Crystal  Symmetry  System  Theory  Remark  Result  experimental value
AgAuO2  P2/m  1 + 1 superlattice  HSE06+D3(BJ)  -  calculated band gap 0.52 eV  -
PbAt2  -  2D sheet, two layers, turned 180°, At over Pb  HSE06  -  calculated smallest direct gap 2.549 eV  -
CsCN (cesium cyanide)  R3m  -  r²SCAN  -  formation energy -0.44 eV per atom  CsCN (Pm-3m): formation enthalpy -27 kcal/mol (298 K)
RuN2 (ruthenium dinitride)  Pnnm  -  PBEsol  -  formation energy 0.17 eV per atom  -
Zn2C  Fm-3m  -  PET-OMat-S (machine-learned potential)  -  volume 11.9 Å³ per atom  -
CrFeIrPt  Pmm2  1 + 1 superlattice  r²SCAN  not the ground state  mean distance from Pt to its 12 nearest neighbours 2.735 Å  -
LaYCd6  P4/mmm  3 + 3 superlattice  r²SCAN  doubtful: it includes the strain energy of another functional's geometry  formation energy -0.33 eV per atom  -
CrTi2HfC2N2  Cm  4 + 4 superlattice  PBEsol  -  volume 9.9 Å³ per atom  -
InHSe  P-1  -  rSCAN  doubtful: it includes the strain energy of another functional's geometry  formation energy -0.44 eV per atom  -
Ti2W2Co2CuAg  Pm  2 + 2 superlattice  BEEF-vdW  -  density of states within about 0.4 eV of the Fermi level 0.827 states/eV per atom  -
Th2SnPbS6  Pm  1 + 1 superlattice  PBEsol  -  volume 24.4 Å³ per atom  -
Zr4CoPt  I422  -  PET-OMat-S (machine-learned potential)  -  volume 19.5 Å³ per atom  -